amorphous Si3N4 with 4.3×10¹⁴ cm⁻² NH2 and 4.3×10¹⁴ cm⁻² NH, reaction N-H* + Ru(EtCp)2 → N-Ru(EtCp)* + EtCpH (Ru(EtCp)2 = bis(ethylcyclopentadienyl)ruthenium) at a full inhibitor layer of butyltrihydroxysilane (bound by Si(nBu)(OH)3 + NH2* → SiC4H11O3* + NH3; 3.4 per nm²), less one molecule per cell,, 1.16 nm² supercell; optB88-vdW//r2SCAN+rVV10 (remark: not checked against measurements; an unconfirmed saddle; its edge-sharing tetrahedra may be unusually reactive; one patch of a glass that a learned potential made; the reference layer relaxed to a lower form; the slab has a lower form); ΔE‡ relative to the separated reactants 1.96 eV; activation barrier from the adsorbed state 3.59 eV; transition-state energy difference between the inhibited and uninhibited surfaces (inhibited − uninhibited, each at its best site) 0.66 eV
a-HfO2 slab with 6.7 surface OH per nm², reaction [C4H9N]H* + Hf(NMe2)4 → [C4H9N]Hf(NMe2)3* + HNMe2 (Hf(NMe2)4 = tetrakis(dimethylamido)hafnium) at a full inhibitor layer of butylamine (bound by BuNH2 + OH* → C4H10N* + H2O; 4.2 per nm²), 1.19 nm² supercell; r2SCAN+rVV10 (remark: not checked against measurements; one patch of a glass that a learned potential made); ΔE‡ relative to the separated reactants 1.52 eV; activation barrier from the adsorbed state 2.26 eV; E(adsorbed products) − E(separated reactants) 0.51 eV; reaction energy from the separated reactants to the separated products 0.34 eV
TiN (100), bare, reaction Ru(PhEt)(Et-chd) → Ru(PhEt)* + Et-chd* (Ru(PhEt)(Et-chd) = (1-ethyl-1,4-cyclohexadiene)(ethylbenzene)ruthenium) at a full inhibitor layer of aniline (bound by aniline → C6H6N* + ½ H2; 4.5 per nm²), 1.78 nm² supercell; optB88-vdW//r2SCAN+rVV10 (remark: not checked against measurements; a structure isn't fully relaxed; a surface atom is drawn up, over an unknown barrier; from a constrained structure, not a true saddle; its electronic state is in doubt); ΔE‡ relative to the separated reactants 5.29 eV; activation barrier from the adsorbed state 6.05 eV; transition-state energy difference between the inhibited and uninhibited surfaces (inhibited − uninhibited, each at its best site) 5.31 eV
a-SiO2 slab with 4.1 surface OH per nm², reaction O-[C5H15N2Si]* + MoO2Cl2 → O-MoOCl2(O[C5H15N2Si])* at a full inhibitor layer of tris(dimethylamino)(methyl)silane (bound by SiMe(NMe2)3 + H* → SiC5H15N2* + C2H7N; 1.4 per nm²), less one molecule per cell,, 1.45 nm² supercell; HSE06-D3(BJ)//r2SCAN+rVV10 (remark: not checked against measurements; one patch of a glass that a learned potential made; the slab has a lower form); ΔE‡ relative to the separated reactants 1.46 eV; activation barrier from the adsorbed state 2.43 eV; E(adsorbed products) − E(separated reactants) -0.15 eV
bare W(110), reaction [S]* + Mo(C6H6)2 → [S]Mo(C6H6)* + C6H6 at a full inhibitor layer of butanethiol (bound by BuSH → C4H9* + S* + ½ H2; 2.7 per nm²), 1.48 nm² cell; optB88-vdW//r2SCAN+rVV10 (remark: not checked against measurements; a structure isn't fully relaxed; an unconfirmed saddle); ΔE‡ relative to the separated reactants 1.45 eV
clean Cu(111), reaction RuO4 → RuO3* + O* at a full inhibitor layer of benzotriazole (bound by benzotriazole → C6H4N3* + ½ H2; 4.7 per nm²), 1.48 nm² supercell; r2SCAN+rVV10 (remark: not checked against measurements; the inhibitors move aside, over an unknown barrier; the top may be a constrained point on the way into the layer); ΔE‡ relative to the separated reactants 0.61 eV; transition-state energy difference between the inhibited and uninhibited surfaces (inhibited − uninhibited, each at its best site) 3.42 eV
clean Ru(0001), reaction RuO4 → RuO3* + O* at a full inhibitor layer of iodoethane (bound by EtI → C2H4* + I* + ½ H2; 2.5 per nm²), less one molecule per cell,, 1.57 nm² supercell; rev-vdW-DF2//r2SCAN+rVV10 (remark: not checked against measurements); ΔE‡ relative to the separated reactants -4.81 eV; transition-state energy difference between the inhibited and uninhibited surfaces (inhibited − uninhibited, each at its best site) -0.27 eV
a-Al2O3 slab with 7.2 surface OH per nm², reaction Ru(cymene)(chd) → Ru(cymene)* + chd (Ru(cymene)(chd) = (1,3-cyclohexadiene)(p-cymene)ruthenium), 1.11 nm² supercell; rev-vdW-DF2//r2SCAN+rVV10 (remark: r2SCAN+rVV10 missed its lab check on barriers; a lower path may exist; crowded by its periodic images; one patch of a glass that a learned potential made; the products lie above the transition state; the saddle may be that of another motion; the slab has a lower form); ΔE‡ relative to the separated reactants 0.34 eV
p-OSG (SiCOH) with 2 CH3 per 3 Si (cell composition Si27C18O45H54), reaction Si-CH3 + H2O → Si-OH + CH4 of one molecule with one Si-CH3 bond, single site chosen for a low-energy product: bond length 1.84 Å, Si under attack with 3 O and 1 C neighbors, departing C with 3 H and 1 Si neighbors and angles to the bond of 110°, 111° and 111°; rev-vdW-DF2 on r2SCAN+rVV10 geometries (remark: barely checked against measurements; the glass is a bond-switching model; probably about 0.2 eV too low, to judge by coupled cluster on molecules); E_TS (vs. free gas + empty glass) 1.83 eV; activation barrier ΔE‡ referenced to the molecule's most stable precursor state at the bond 1.93 eV
clean Mo(110), reaction [C6H17N2Si]* + Ru(EtCp)2 → EtCp* + [C6H17N2Si]Ru(EtCp)* (Ru(EtCp)2 = bis(ethylcyclopentadienyl)ruthenium) at a full inhibitor layer of bis(dimethylamino)dimethylsilane (bound by SiMe2(NMe2)2 → SiC6H17N2* + ½ H2; 2.0 per nm²), 1.54 nm² supercell; r2SCAN+rVV10 (remark: not checked against measurements; from a constrained structure, not a true saddle); ΔE‡ relative to the separated reactants 4.57 eV; activation barrier from the adsorbed state 5.36 eV
amorphous WO3 with 4.1 × 10¹⁴ OH/cm² (model of W native oxide), reaction [C4H12NSi]H* + Hf(NMe2)4 → [C4H12NSi]Hf(NMe2)3* + HNMe2 (Hf(NMe2)4 = tetrakis(dimethylamido)hafnium) at a full inhibitor layer of bis(dimethylamino)dimethylsilane (bound by SiMe2(NMe2)2 + 2 H* → SiC4H13N* + C2H7N; 2.0 per nm²), less one molecule per cell,, 1.46 nm² supercell; HSE06-D3(BJ)//r2SCAN+rVV10 (remark: not checked against measurements; one patch of a glass that a learned potential made); ΔE‡ relative to the separated reactants -0.17 eV; activation barrier from the adsorbed state 0.79 eV; E(adsorbed products) − E(separated reactants) -0.88 eV; reaction energy from the separated reactants to the separated products -0.21 eV
clean Si(001)-(2×1) with one subsurface Sn atom just below the reaction site, reaction AsH3(g) → AsH2* + H* (dissociative adsorption) at the two atoms of one dimer (bare Si and bare Si), 2.36 nm² surface cell; RPBE//r2SCAN+rVV10 (remark: r2SCAN+rVV10 missed its lab check on barriers); ΔE_TS with reactants at infinite separation as reference 0.13 eV; E_a,rev 1.99 eV
fluorosilicate glass (SiOF) with 7% F (modelled as Si36F8O68), reaction Si-F + H2O → Si-OH + HF of one molecule with one Si-F bond, at one 1.58 Å bond picked as typical, with the attacked Si bonded to F at 1.58, O at 1.60, O at 1.61 and O at 1.61 Å, and the leaving F to 1 Si; PBE0-D3(BJ) on r2SCAN+rVV10 geometries (remark: barely checked against measurements; the glass is a bond-switching model; probably about 0.2 eV too low, to judge by coupled cluster on molecules); E_TS (vs. free gas + empty glass) 1.01 eV; activation barrier ΔE‡ referenced to the molecule's most stable precursor state at the bond 0.94 eV
amorphous Si-O-C network in which 9% of the atoms are C and none are H (model stoichiometry Si42C10O64), reaction Si-O + H2 → Si-H + H-O of one molecule with one Si-O bond, single typical site: bond length 1.63 Å, Si under attack with 4 O neighbors, departing O with 2 Si neighbors and a bond angle of 134°; r2SCAN+rVV10 (remark: barely checked against measurements; the glass is a bond-switching model; probably about 0.2 eV too low, to judge by coupled cluster on molecules); E_TS (vs. free gas + empty glass) 2.61 eV; activation barrier ΔE‡ referenced to the molecule's most stable precursor state at the bond 2.55 eV
phosphosilicate glass with one P to eight Si (modelled as Si32P4O74), reaction P-O + H2O → P-OH + H-O of one molecule with one P-O bond, at one 1.54 Å bond picked as typical, with the attacked P bonded to 4 O, and the leaving O to 1 P and 1 Si at an angle of 157° to the bond; r2SCAN on r2SCAN+rVV10 geometries (remark: barely checked against measurements; the glass is a bond-switching model; probably about 0.2 eV too low, to judge by coupled cluster on molecules; the highest of 2 saddles; the H passes by way of another atom; a higher saddle may lie on the way); E_TS (vs. free gas + empty glass) 1.49 eV
silicon-rich a-SiN:H ([H] = 13 at.%, cell composition Si52N56H16), reaction Si-N + H2 → Si-H + H-N of one molecule with one Si-N bond, for cleavage of one 1.85 Å bond selected for a low transition-state energy, where the attacked Si has 4 N neighbors and the departing N has 3 Si neighbors, with angles of 110° and 131° to the bond at that N; PBE0-D3(BJ) on r2SCAN+rVV10 geometries (remark: barely checked against measurements; the glass is a bond-switching model; probably about 0.2 eV too low, to judge by coupled cluster on molecules); E_TS (vs. free gas + empty glass) 1.07 eV; activation barrier ΔE‡ referenced to the molecule's most stable precursor state at the bond 1.23 eV
a-Ta2O5 slab with 4.7 surface OH per nm², reaction O-H* + MoO2Cl2 → O-MoOCl2(OH)* at a full inhibitor layer of aniline (bound by aniline + OH* → C6H6N* + H2O; 3.9 per nm²), less one molecule per cell,, 1.27 nm² supercell; rev-vdW-DF2//r2SCAN+rVV10 (remark: not checked against measurements; an unconfirmed saddle; one patch of a glass that a learned potential made; the slab has a lower form); ΔE‡ relative to the separated reactants 0.45 eV; activation barrier from the adsorbed state 0.92 eV; transition-state energy difference between the inhibited and uninhibited surfaces (inhibited − uninhibited, each at its best site) 1.88 eV
SiOCN (amorphous, 11 at% H, model formula Si40O40N18C10H14), reaction Si-C + NH3 → Si-NH2 + H-C of one molecule with one Si-C bond, local environment of one typical 1.86 Å bond: 2 O, 1 N and 1 C around the attacked Si, 2 H and 2 Si around the departing C, with angles of 109°, 110° and 112° to the bond at the latter; r2SCAN on r2SCAN+rVV10 geometries (remark: barely checked against measurements; the glass is a bond-switching model; probably about 0.2 eV too low, to judge by coupled cluster on molecules); E_TS (vs. free gas + empty glass) 2.21 eV; activation barrier ΔE‡ referenced to the molecule's most stable precursor state at the bond 2.54 eV
hydroxylated monoclinic ZrO2(-111) with 4.5 bridging OH nm⁻², reaction O-H* + Mo(NMe2)4 → O-Mo(NMe2)3* + HNMe2 (Mo(NMe2)4 = tetrakis(dimethylamido)molybdenum), 1.33 nm² supercell; HSE06-D3(BJ)//r2SCAN+rVV10 (remark: r2SCAN+rVV10 missed its lab check on barriers; a lower path may exist; its electronic state is in doubt); ΔE‡ relative to the separated reactants -1.11 eV
OSG (SiCOH) with one methyl group per three Si atoms (modeled as Si30C10O55H30), reaction Si-O + HF → Si-F + H-O of one molecule with one Si-O bond, one site selected for low final-state energy, d(Si–O) = 1.63 Å, ∠Si–O–Si = 151°, attacked Si with 3 O and 1 C neighbors, leaving O with 2 Si; r2SCAN on r2SCAN+rVV10 geometries (remark: barely checked against measurements; the glass is a bond-switching model; probably about 0.2 eV too low, to judge by coupled cluster on molecules); E_TS (vs. free gas + empty glass) 0.81 eV; activation barrier ΔE‡ referenced to the molecule's most stable precursor state at the bond 0.81 eV
borophosphosilicate glass with three B and two P to 14 Si (modelled as Si28B6P4O75), reaction Si-O + NH3 → Si-NH2 + H-O of one molecule with one Si-O bond, at one 1.66 Å bond picked for a low transition state, with the attacked Si bonded to 4 O, and the leaving O to 1 P and 1 Si at an angle of 123° to the bond; r2SCAN+rVV10 (remark: barely checked against measurements; the glass is a bond-switching model; other bonds change too; probably about 0.2 eV too low, to judge by coupled cluster on molecules; includes a lasting rearrangement of the glass); E_TS (vs. free gas + empty glass) 0.18 eV
Zn2SiO4 with an amorphous structure, reaction Zn-O + H2O → Zn-OH + H-O of one molecule with one Zn-O bond, one representative bond of length 1.96 Å between the attacked Zn (bound to 4 O) and the departing O (bound to 1 Si and 2 Zn, at 113° and 121° to the bond); r2SCAN+rVV10 (remark: barely checked against measurements; a learned potential made the glass; other bonds change too; probably about 0.2 eV too low, to judge by coupled cluster on molecules; the search is unsure in glasses with a metal); E_TS (vs. free gas + empty glass) 0.69 eV; activation barrier ΔE‡ referenced to the molecule's most stable precursor state at the bond 1.10 eV
Al2SiO5 with an amorphous structure, reaction Si-O + NH3 → Si-NH2 + H-O of one molecule with one Si-O bond, lowest of all such bonds tested; rev-vdW-DF2 on r2SCAN+rVV10 geometries (remark: barely checked against measurements; a learned potential made the glass; probably about 0.2 eV too low, to judge by coupled cluster on molecules; the search is unsure in glasses with a metal; the attacked bond doesn't fully break); E_TS (vs. free gas + empty glass) 0.79 eV
Al3O3N with an amorphous structure, reaction Al-O + H2O → Al-OH + H-O of one molecule with one Al-O bond, lowest of all such bonds tested; PBE0-D3(BJ) on r2SCAN+rVV10 geometries (remark: barely checked against measurements; a learned potential made the glass; probably about 0.2 eV too low, to judge by coupled cluster on molecules; the search is unsure in glasses with a metal; the molecule may have easier ways to react; a higher saddle may lie on the way); E_TS (vs. free gas + empty glass) 0.04 eV